First-principles data

bare a-InGaZnO4, surface Zn atom (bonded to 3 O, and to O of the adsorbate; 1.7 Å below the adsorbate-free surface's top heavy atom) beside intact adsorbed RuO4, coverage 0.86 × 10¹⁴ cm⁻² | r2SCAN ΔSCF on r2SCAN+rVV10 geometries (remark: its lab check passed, but had no case like this; one small patch, and a learned potential made the glass) | zinc 2p3/2 core-electron binding energy shift (ΔCEBE) from the same level in the substrate 0.58 eV | Zn 2p3/2 CLS in the initial-state approximation, relative to the substrate peak 0.73 eV | final-state term of ΔEB(Zn 2p3/2) relative to the substrate peak -0.15 eV